Calculated properties

- a-In–Ga–Zn–O with cation ratio In:Ga:Zn = 1:2:1, Zn atom (bonded to 4 O; 3.12 Å from the defect) at an O vacancy with one H 3.9 Å away (charge -1; as H on metal; the missing O was bonded to 1 In and 2 Ga; the metals nearest to the vacant site are In at 1.4 Å, Ga at 1.7 Å, Zn at 2.2 Å, Ga at 2.8 Å and Zn at 3.6 Å): HSE06 on r²SCAN geometries (remark: such values missed their lab check; a learned potential made the glass; metals trap two of the electrons, and in HSE06 such forms are almost never as stable as charge +1) ⁶⁷Zn NMR quadrupolar coupling parameter C_Q 13.9 MHz
- Ir(CH2CHCH2)3* on CH3C-precovered Ir(111), 5.0 CH3C nm⁻², 1.61 nm² surface supercell: rev-vdW-DF2 smallest bond length between C of the adsorbate and Ir of the surface 2.15 Å, longest Ir–C bond in the adsorbed species 2.23 Å, d_max(C-C) within the adsorbate 1.49 Å, d(C–H) in the adsorbate 1.16 Å
- reaction Mo(EtCp)* + H* → Mo* + EtCpH* on Mo(110), EtCpH: 1-ethylcyclopentadiene: harmonic transition-state theory on optB88-vdW//rev-vdW-DF2 (remark: the same calculation in rev-vdW-DF2 missed its lab check on barriers; an adsorbate's ring lies on the surface, and has nearly left its metal; the saddle is only one stage's, and another may be higher; DFT didn't follow the whole path) base-10 logarithm of the per-site forward rate constant in s⁻¹ at 200 °C and unit coverages -6.8, base-10 logarithm of the per-site forward rate constant in s⁻¹ at 300 °C and unit coverages -3.4, base-10 logarithm of the per-site forward rate constant in s⁻¹ at 400 °C and unit coverages -0.9
- hydroxylated monoclinic HfO2(-111), with 2.3 terminal OH and 2.3 bridging OH per nm², O atom (bonded to C; O-C 1.14 Å; one of 2 alike) of intact adsorbed Cr(CO)6, coverage 0.76 per nm²: PBEsol ΔSCF on r²SCAN+rVV10 geometries (remark: not checked against measurements; a bond of the surface opens; less sure, as electrons probably drifted into a level that the hole pulls down) O 1s binding energy minus that of O bonded to C in gaseous Cr(CO)6 -1.50 eV
- lattice diffusion of Hf in Rh: r2SCAN meta-GGA (remark: this method missed its lab check) migration barrier of the Hf_Rh–V_Rh complex 1.88 eV
- gas-phase formation of AlI3 and CH4 from Al(CH3)I2 and HI by protonolysis: CCSD(T)//ωB97X-D3(BJ) ΔHr(T = 298 K) -134.1 kJ/mol
- gaseous Si(allyl)H3, name: (allyl)silane: binary-encounter-Bethe (BEB) theory on G0W0 levels//ωB97X-D3(BJ) (remark: not checked against measurements) 10 eV total electron ionisation (EI) cross-section 0.0563 Å², 12 eV total electron ionisation (EI) cross-section 0.371 Å², 15 eV total electron ionisation (EI) cross-section 1.80 Å², 20 eV total electron ionisation (EI) cross-section 4.78 Å², 30 eV total electron ionisation (EI) cross-section 9.02 Å², 50 eV total electron ionisation (EI) cross-section 12.1 Å²
- carbon (C) (Fd-3m), point defect Zr_C, lowest-energy configuration for each charge state: HSE06 hybrid DFT ΔE_form at ε_vol = -1.5% (hydrostatic), q = +1, EF at VBM 694 meV, ΔE_form at ε_vol = +1.5% (hydrostatic), q = +1, EF at VBM -678 meV, E_f(ε) − E_f(0) for charge state q = +1 with EF at the VBM, biaxial strain ε = -2% in the (001) plane, most favorable orientation 1686 meV, E_f(ε) − E_f(0) for charge state q = +1 with EF at the VBM, biaxial strain ε = +2% in the (001) plane, most favorable orientation -1402 meV, E_form(ε = -1%) − E_form(ε = 0), uniaxial σ ∥ [110], q = +1, EF = EV, lowest-energy orientation 287 meV, E_form(ε = +1%) − E_form(ε = 0), uniaxial σ ∥ [110], q = +1, EF = EV, lowest-energy orientation -507 meV
- amorphous HfO2 between Pt(111) electrodes, O atom (bonded to 3 Hf at 2.00 to 2.15 Å; 2.8 Å from the defect's centre; 3.1 Å into the amorphous HfO2 from the electrode's outer plane) at interstitial N (0.9 Å outside the electrode's outer plane) in a stack: r2SCAN meta-GGA (remark: one small model of the interface; the stack has a lower, rebuilt form) O Bader charge (ground state) -1.31 e, on-site electron population difference, core-hole state minus ground state, in bands within ~1 eV of EF 0.00
- SiF4 adsorbed on hydroxylated β-Ga2O3(010) with 5.8 terminal OH and 5.8 bridging OH per nm², coverage 0.73 × 10¹⁴ cm⁻², molecular state: r²SCAN+rVV10 (remark: not checked against measurements; a bond of the surface opens) energy of adsorption, negative when adsorption is favorable -2.17 eV
- tungsten (W) (Im-3m), ordered alloy with Hf substituting for 1 of 16 W atoms, neutral W15Hf supercell, space group Pm-3m, uniaxial tension along [100], transverse stresses relaxed: r2SCAN meta-GGA spacing of the W-W neighbours stretched most by the load at 12.5% strain in tension 3.669 Å, spacing of the W-W neighbours stretched most by the load at 15% strain in tension 3.783 Å, spacing of the W-W neighbours stretched most by the load at 17.5% strain in tension 3.899 Å, spacing of the W-W neighbours stretched most by the load at 20% strain in tension 4.030 Å
- SiH3Cl on Si-terminated tetragonal MoSi2(112) with 8.1 preadsorbed Cl atoms per nm², 1.24 nm² surface supercell: optB88-vdW//rev-vdW-DF2 (remark: the same calculation in rev-vdW-DF2 missed its lab check on clean surfaces; the surface itself rearranges; the layer has a lower arrangement that the search missed; may include a further rebuilding of the surface) Ead (negative = bound) -0.45 eV, change in adsorbate binding energy from the clean surface (positive = weakened, negative = strengthened) -0.05 eV
- MgCp2 adsorbed on chlorinated rutile TiO2(110), with 2.6 terminal Cl and 2.6 bridging Cl per nm², coverage 0.87 × 10¹⁴ cm⁻², molecular state: ωB97M-V//r²SCAN+rVV10 (remark: not checked against measurements; depends on the slab's thickness) energy of adsorption, negative when adsorption is favorable -1.09 eV
- 4H-SiC (P63mc), W on C's site, 4H polytype, hexagonal (h) C site, charge +2, W relaxed off the site, like an interstitial beside a vacancy, no free-carrier scattering, averaged over directions: HSE06 (partly with r²SCAN force constants) + T-matrix and Boltzmann transport (remark: the same calculation in r2SCAN missed its lab check on dopants that give free carriers; the defect's scattering is probably a little low; rough, as it's largely extrapolated to long waves; from a small supercell, whose images affect the defect strongly) lattice thermal conductivity κL (300 K, 1e21 defects/cm³) 25.6 W m⁻¹ K⁻¹
- heavily doped AlSb (F-43m) with 3.12% substitution of Al by Sn ([Sn] = 5.4×10²⁰ cm⁻³), ordered neutral dopants, r2SCAN+rVV10 lattice parameters of the pristine host, spin-orbit coupling neglected: TASK on r²SCAN geometries (remark: not checked against measurements) energy shift of the lowest minority-spin split CBM level relative to the undoped host -0.328 eV, share of the minority-spin CBM spectral weight carried by the lowest split level 15 %, doping-induced energy shift of the second-lowest CBM sublevel, minority spin 0.016 eV, spectral weight of the 2nd-lowest sublevel of the split CB edge for minority spin 83 %
- amorphous In-Zn oxide (In:Zn = 1:5), O atom (bonded to 4 Zn; 1.80 Å from the defect) at interstitial H (charge -1; as a hydroxyl; nearest metals Zn at 2.5 Å, Zn at 2.5 Å, Zn at 2.6 Å, Zn at 2.7 Å and In at 2.9 Å): HSE06 on r²SCAN geometries (remark: such values missed their lab check; a learned potential made the glass; it may ionize in a larger cell; metals trap two of the electrons, and in HSE06 such forms are almost never as stable as charge +1; includes a lasting rearrangement of the glass) ¹⁷O NMR quadrupolar coupling parameter C_Q -2.25 MHz
- ordered Hf0.5Zr0.5O2 (Pc), Y_Zr–H_i center, polar orthorhombic phase, Hf and Zr in alternate (001) planes, charge +1, spin 1/2, about C1 symmetry, nucleus: O with 2 Hf at 2.08 to 2.13 Å, 1 Zr at 2.21 Å and 1 Y at 3.02 Å, 2.72 Å from the atom with the most spin: r²SCAN on HSE06 geometries (remark: a lower, rearranged state exists) ¹⁷O quadrupole coupling constant 0.73 MHz, atomic spin population (Voronoi partitioning) 0.064 electrons
- ruthenium (Ru) (P63/mmc), B_i-H_i defect pair, 96-site supercell, pair separation 3.49 Å, 1 common host neighbor, B coordinated by 6 Ru and H by 6 Ru: RPBE on rescaled r²SCAN geometries (remark: not checked against measurements) Eb (positive if bound) -0.028 eV
- gas-phase reaction CpTa(CO)4 + CH3OH → Ta(CH3O)(CO)4 + C5H6: ωB97M-V//ωB97X-D3(BJ) ratio of the Eckart tunneling-corrected to the uncorrected rate constant for the highest TS at 100 °C 1.6, ratio of the Eckart tunneling-corrected to the uncorrected rate constant for the highest TS at 200 °C 1.3, ratio of the Eckart tunneling-corrected to the uncorrected rate constant for the highest TS at 300 °C 1.2, ratio of the Eckart tunneling-corrected to the uncorrected rate constant for the highest TS at 400 °C 1.2
- a-In–Ga–Zn–O with cation ratio In:Ga:Zn = 2:3:1, O atom (bonded to 1 In, 1 Ga and 1 Zn; 3.28 Å from the defect) at an O vacancy (charge 0; the missing O was bonded to 1 In and 2 Ga; nearest metals Ga at 1.5 Å, In at 1.9 Å, Ga at 2.4 Å, Ga at 3.3 Å and Ga at 3.7 Å): r2SCAN meta-GGA (remark: such values missed their lab check; a learned potential made the glass) ¹⁷O NMR quadrupolar coupling parameter C_Q 4.38 MHz, EFG asymmetry parameter η 0.71
- polar orthorhombic (Pca21) ZrO2 with Sr on 6.25% of the cation sites and Nb on 12.5% of the cation sites, stress-free, one quasi-random Zr26Nb4Sr2O64 cell, uniform polarization reversal through the tetragonal structure: r2SCAN meta-GGA (remark: the same calculation in r2SCAN+rVV10 missed its lab check; the tetragonal structure is distorted; real films switch at far lower fields) intrinsic switching field from the maximum slope of the energy path, forward 6.9 MV/cm, intrinsic coercive field from max. dE/dP along the path, backward switching 15.4 MV/cm
- CdF2(111), ligand transfer F* + SiHCl(CH3)2 → Cl* + SiHF(CH3)2, which hands Cl to a top Cd atom (originally bonded to 7 F), 1.50 nm² cell: RPBE//r²SCAN+rVV10 (remark: not checked against measurements) adsorption energy of the unreacted molecule (negative = exothermic) 0.33 eV, ΔE_rxn (separated reactants → separated products) -0.86 eV, energy of reaction from the isolated reactants to the adsorbed products, without desorption -0.57 eV, product desorption energy -0.29 eV
- polar o-Hf0.75Zr0.25O2 with 12.5% of the cations replaced by Y and 3.12% of the O sites left vacant as compensation, stress-free, one Hf21Zr7Y4O62 SQS, monodomain, 1 = long axis, 3 = polarization direction with fluorite as the nonpolar reference: r²SCAN+rVV10 (remark: not checked against measurements) piezoelectric stress coefficient e33 -0.73 C m⁻², piezoelectric stress coefficient e31 -0.11 C m⁻², piezoelectric stress coefficient e32 -1.07 C m⁻², piezoelectric stress coefficient e15 0.21 C m⁻², piezoelectric stress coefficient e24 0.69 C m⁻²
- amorphous ZrF4, reaction Zr* + 4 F* + pyridine(g) → Zr vacancy + ZrF4(py)(g) (py = pyridine) at a top Zr atom (originally bonded to 6 F), 1.39 nm² cell: rev-vdW-DF2//r²SCAN+rVV10 (remark: not checked against measurements; one site of one small amorphous model) overall reaction energy per atom removed 1.39 eV
- SiO2/GaN stack with interfaces on the polar GaN faces, Ga atom (bonded to 1 F at 1.77 Å and 3 N at 1.93 to 1.96 Å; bonded to the added F; 0.8 Å into the GaN from the interface at the Ga face (0001) of GaN) at an O vacancy with added 2 F (charge 0; 0.9 Å into the amorphous SiO2 from the interface at the Ga face (0001) of GaN) in a stack: r²SCAN ΔSCF on HSE06 geometries (remark: atoms' shifts narrowly missed their lab check; one small model of the interface) ΔBE (Ga 2p, same atom, with defect minus without) -0.71 eV
- gas-phase dissociation Co(CO)2(NO)(PMe3) → Co(CO)2(PMe3) + NO: PBE0-D3(BJ)//ωB97X-D3(BJ) (remark: not checked against measurements) bond cleavage energy at 0 K 2.10 eV
- bulk solid Fe3(CO)9S2, crystalline molecular solid, P-1 symmetry, primitive-cell Z = 2: r²SCAN-D4//rev-vdW-DF2 (remark: the same calculation in rev-vdW-DF2 missed its lab check on differences between like compounds; melting and decomposition are ignored; this method overstates metal-organics' vapor pressures, on average over tenfold; a very soft mode may overstate the entropy and pressure) log₁₀[p_vap(0 °C)/Pa] -1.3, log₁₀[p_vap(25 °C)/Pa] 0.3, log₁₀[p_vap(50 °C)/Pa] 1.8, log₁₀[p_vap(100 °C)/Pa] 4.0, sublimation temperature at 1 Torr vapor pressure 330 K
- amorphous In-Ga-Zn oxide (In:Ga:Zn = 3:2:1), Zn atom (bonded to 5 O at 1.98 to 2.22 Å), defect-free, quenched sample 6: HSE06 on r²SCAN geometries (remark: such values missed their lab check; a learned potential made the glass) ⁶⁷Zn NMR quadrupolar coupling parameter C_Q -8.4 MHz
- Zn on Al's site near the interface of amorphous Al2O3 on amorphous InGaZnO4, 4.9 Å into the amorphous Al2O3 from interface 2, at a site bonded to 5 O: HSE06 hybrid DFT (remark: one site in one model; involves a charge at which the stack's own anions bond to each other; this method missed its lab check; includes rebonding) ΔQ (+1/0) 5.5 amu^½ Å
- HfSiO4 (I41/amd), La on Hf's site next to Ti on Hf's site, charge +1, spin 1, about C1 symmetry, nucleus: Si with 4 O at 1.60 to 1.64 Å, 1.64 Å from the atom with the most spin: r²SCAN on HSE06 geometries atomic spin population (Voronoi partitioning) -0.009 electrons
- H_O (one H on an O site) in amorphous In-Ga-Sn oxide with In:Ga:Sn = 1:1:1, EF = EC, 6 sampled sites capable of trapping electrons: HSE06 (relaxed in HSE06) (remark: a learned potential made the glass; not checked against measurements) percentage of sites with q = +1 as the lowest-energy charge state 100 %
- a-In–Ga–Zn–O with cation ratio In:Ga:Zn = 1:3:6, nearest metal to an H on metal at interstitial H (charge -1): HSE06 ΔSCF on r²SCAN geometries (remark: not checked against measurements; a learned potential made the glass; without the cell's charged background, about 0.2 eV higher per unit of positive charge; some sites include a lasting rearrangement of the glass; most sites probably have a lower form) Zn 2p core-level binding energy shift relative to the Zn average in the defect-free film, averaged over the 18 sites bonded to 3 O and 1 H 0.10 eV, Zn 2p core-level binding energy shift relative to the Zn average in the defect-free film, averaged over the 5 sites bonded to 4 O and 1 H 0.04 eV